First-principles data

DFT-HSE06 run on V2CO in I4_1/amd, no. 141 finished: formation enthalpy = -1.1 eV atom⁻¹
DFT-PBEsol run on Ta2NbIn in P4/mmm, no. 123 (remark: doubtful) finished: mean carrier speed at the Fermi energy = 3.441 10⁵ m/s, ħω_p,c = 3.165 eV, ρλ along the c-axis = 21.88 10⁻¹⁶ Ω m²
SOGGA11 run on InAl2B2N5 in Imm2, no. 44, -1.5% uniaxial strain along [001] finished: mean atomic volume = 9 Å^3/atom
DFT-PBEsol run on Mg4CuTl in I422 finished: mean atomic volume = 21 Å^3/atom
PET-OMat-S (machine-learned potential) run on W2MoSnC4 in P3m1, no. 156 finished: wavenumber of the lowest-lying optical phonon at the Brillouin zone centre (negative if imaginary) = 30.10 1/cm
DFT-PBEsol run on CsTlIn2Br4 in P2/m, no. 10 finished: formation enthalpy = -1.0 eV atom⁻¹
DFT (LDA) run on Tl2Ga2Se3Te in R3m finished: wavenumber of the lowest-lying optical phonon at the Brillouin zone centre (negative if imaginary) = 18.32 1/cm
DFT-PBEsol run on Sc4TiVCo6 in C2/m, no. 12 finished: wavenumber of the lowest-lying optical phonon at the Brillouin zone centre (negative if imaginary) = 92.93 1/cm
DFT-HSE06 run on CdCN2 in R-3m, no. 166, +1.6% biaxial strain in the (11-20) plane, other dimensions held finished: calculated Eg (direct) = 3.549 eV, ΔE vs. the undeformed cell = 5.093 meV/atom, direction-averaged in-plane stress σip (positive for tension) = 3.919 GPa
SevenNet-0 (machine-learned potential) run on YZnGa5 in P4/mmm finished: formation enthalpy = -0.3 eV atom⁻¹
DFT-HSE06 run on Cs2Li2Cd2TeSe3 in C2, no. 5 finished: mass per unit volume = 4.730 g cm⁻³, mean nearest-neighbour distance = 2.915 Å, a-axis length = 6.329 Å, b-axis lattice constant = 15.22 Å, lattice constant c = 6.333 Å, β (conventional cell) = 90.50 degrees
DFT-r2SCAN run on BaVAsO6 in P312, no. 149 finished: directional harmonic mean hole mass ⟨1/mh*⟩⁻¹ = 2.061 m₀
optB88-vdW run on FeB-type TiSi in Pnma (remark: doubtful: it includes the strain energy of another functional's geometry) finished: formation enthalpy = -0.7 eV atom⁻¹ [lab value: formation enthalpy -39.2 kcal/mol (298 K)]
DFT-r2SCAN run on SrGaN in P4/nmm, no. 129, -3% uniaxial strain along [100] (remark: doubtful) finished: wavenumber of the lowest-lying optical phonon at the Brillouin zone centre (negative if imaginary) = 57.32 1/cm
DFT-r2SCAN run on Cu2TiAs2 in P-3m1, no. 164, on the lattice of Cu2HfAs2 finished: average DOS within approximately ±0.2 eV of the Fermi level = 0.275 states/eV per atom
HISS run on Ge5Si in I-4m2 finished: calculated Eg (direct) = 1.304 eV